First-principles data

DFT (PBEsol) predicts that antipolar orthorhombic Pbca ZrO2 (epitaxial constraint: polar phase (001), biaxial strain +3%, orientation chosen by lowest energy for this phase) (remark: not checked against measurements) has a total energy difference with respect to the Pca2_1 ferroelectric film of -20.0 meV per formula unit.
PBEsol + defect scattering theory predicts that an Al substitutional on Co (Al(Co)) in CoSi (P2_13, no. 198) (remark: not checked against measurements; only the initial slope, as a whole at.% may add far less; may not be converged with the cell's size) has a Δρ_0/c in the dilute limit of 1350 μΩ cm per at.%.